DFT results

DFT-PBEsol gives Li7PH4 (I4/mmm) an average volume per atom of 9.9 Å3/atom.